Simulation summary

We ran SevenNet-l3i5 (machine-learned potential) on Cd3PbSe2Te2 in #6 and found that its formation energy is -0.48 eV/atom.

When ordered Hf0.25Zr0.75C in #12 is calculated with DFT (PBE), the formation energy is -0.95 eV/atom.

We ran DFT (PBE) on SrCdSnH2 in P3m1 (remark: doubtful: it includes the strain energy of another functional's geometry) and found that its formation energy is -0.27 eV/atom.

When Zn2Mg2STe3 in #6 is calculated with DFT (PBE) (remark: doubtful: it includes the strain energy of another functional's geometry), the formation energy is -0.66 eV/atom.

When CdSnSeTe in #160 is calculated with r2SCAN meta-GGA (remark: doubtful: it includes the strain energy of another functional's geometry), the formation energy is -0.40 eV/atom.

We ran DFT (PBEsol) on Cu3Ba2As2O2 in #139 and found that its formation energy is -1.08 eV/atom.

When Ge2Ga2Te5 in Cm is calculated with PET-OMat-S (machine-learned potential), the formation energy is -0.10 eV/atom.

When Ba2CrVO6 (barium chromium vanadium oxide) in #225 is calculated with PBE+U, the formation energy is -2.79 eV/atom.

We ran MACE-MPA-0 (machine-learned potential) on ZnSn2O5 (zinc tin oxide) in #63 and found that its formation energy is -1.70 eV/atom.

We ran DFT-LDA on WPtGe (tungsten platinum germanide) in #189 (remark: doubtful: it includes the strain energy of another functional's geometry) and found that its formation energy is 0.07 eV/atom.

When AgScSe2 (silver scandium selenide) in #141 is calculated with MACE-MPA-0 (machine-learned potential), the formation energy is -1.05 eV/atom.

When HfSi3C4 in #156 is calculated with DFT (PBE), the formation energy is -0.16 eV/atom.

When GaCuSSe in #156 is calculated with PBE+D4 (remark: doubtful: it includes the strain energy of another functional's geometry), the formation energy is -0.23 eV/atom.

We ran r2SCAN meta-GGA on Pb2Si6CGe7 in #156 (remark: doubtful: it includes the strain energy of another functional's geometry) and found that its formation energy is 0.33 eV/atom.

We ran PET-MAD-S 1.6 (machine-learned potential) on ScCuSSe in #25 and found that its formation energy is -1.26 eV/atom.

When AlGaSe3 in C2/m is calculated with DFT (PBEsol), the formation energy is -0.57 eV/atom.

We ran r2SCAN meta-GGA on ordered Hf0.5Ti0.5Ge in #38 (remark: doubtful: it includes the strain energy of another functional's geometry) and found that its formation energy is -0.47 eV/atom.

We ran MACE-MPA-0 (machine-learned potential) on Co2NiCu3 intermetallic in #164 and found that its formation energy is 0.05 eV/atom.

When Co4NiSi10 (cobalt nickel silicide) in #12 is calculated with DFT-LDA (remark: doubtful: it includes the strain energy of another functional's geometry), the formation energy is -0.58 eV/atom.

We ran SevenNet-0 (machine-learned potential) on Mg3SSe2 in I-4m2 and found that its formation energy is -1.30 eV/atom.

When Mo3TiCN3 in #156 is calculated with DFT (PBEsol), the formation energy is -0.83 eV/atom.

We ran DFT-LDA on Pb2V2Te5 (lead vanadium telluride) in #164 (remark: doubtful: it includes the strain energy of another functional's geometry) and found that its formation energy is -0.07 eV/atom.

When CrNi3Tl2Se4 (chromium nickel thallium selenide) in #115 is calculated with rev-vdW-DF2, the formation energy is -0.27 eV/atom.

When SrGeSe3 in #155 is calculated with PW91 (remark: doubtful: it includes the strain energy of another functional's geometry), the formation energy is -0.77 eV/atom.

When NaSr2NbS6 (sodium strontium niobium sulfide) in #225 is calculated with DFT (PBEsol), the formation energy is -1.07 eV/atom.

We ran PBE+D3(BJ) on In4TeSe2S in #156 and found that its formation energy is -0.42 eV/atom.

We ran PBE+D3(BJ) on PbMgSe2 in P-6m2 and found that its formation energy is -0.60 eV/atom.

We ran DFT (PBEsol) on FeCo3 in P4/mmm and found that its formation energy is 0.04 eV/atom.

We ran r2SCAN meta-GGA on Ge4SSe2Te in Pm (remark: doubtful: it includes the strain energy of another functional's geometry) and found that its formation energy is -0.13 eV/atom.

We ran PBE+D3(BJ) on PbCdSeTe in #25 and found that its formation energy is -0.28 eV/atom.

We ran PBE+U on LiMnVF6 (lithium manganese vanadium fluoride) in #150 and found that its formation energy is -3.16 eV/atom.

When Sn2Pd3Ge (tin palladium germanide) in #166 is calculated with DFT (PBEsol) (remark: doubtful: it includes the strain energy of another functional's geometry), the formation energy is -0.34 eV/atom.